Computed values

In experiments on CaMoO3 (Pnma), the density is 5.171 g/cm³ (perovskite type, X-ray cell volume). Calculations on CaMoO3 [Pnma] with r²SCAN+U yield a calculated density of 5.10 g/cc and a signed distance to the hull of all other phases (positive above) of -23 meV/atom.